Simulation summary

RbNaCoBr<sub>4</sub> [P2<sub>1</sub>/m]; r²SCAN+U+rVV10; ΔE<sub>f</sub> -1.36 eV atom⁻¹
BaCuAmSe<sub>3</sub> [Cmcm]; r²SCAN+rVV10; centre of gravity of the occupied Am 5f states with respect to the Fermi energy -0.73 eV; number of 4p electrons per selenium atom in filled states 4.8; centre of gravity of the occupied Se 4p states with respect to the Fermi energy -2.78 eV
Fe<sub>2</sub>MnGe [F-43m]; r2SCAN; CIELAB lightness L* 75; CIELAB a* 3; b* (CIELAB color) 5; chroma (C*<sub>ab</sub>) 6
Bi2InCrO6 [P21/c]; r²SCAN+U; nearest-neighbour Cr–O distance 2.01 Å; nearest-neighbour In–O distance 2.17 Å; nearest-neighbour Bi–O distance 2.23 Å
Nb<sub>2</sub>Fe<sub>3</sub>Ir [R-3m]; r2SCAN; bulk modulus B 196 GPa
C<sub>7</sub>H<sub>10</sub>AgClN<sub>2</sub>O<sub>4</sub> [P-1]; r²SCAN+rVV10; hull distance 535 meV per atom; atomization energy per atom 4.24 eV atom⁻¹; volumetric mass density 2.30 g/cm³
Na<sub>3</sub>VO<sub>4</sub>·3H<sub>2</sub>O [R3]; r2SCAN; G-modulus 26.2 GPa; elastic modulus (E) 66.2 GPa; negative ratio of transverse to axial strain 0.27; volumetric mass density 2.49 g/cm³; bulk modulus 46.6 GPa; universal anisotropy index A^U 0.46
Ba<sub>6</sub>Mg<sub>7</sub>H<sub>26</sub> [Immm]; r2SCAN; linear pressure coefficient of E<sub>g</sub> 15.0 meV/GPa; calculated ∂E<sub>g</sub>/∂(ln V) -0.59 eV; calculated slope of the minimum direct gap vs. ln(V/V<sub>0</sub>) -1.65 eV; bulk modulus 39.1 GPa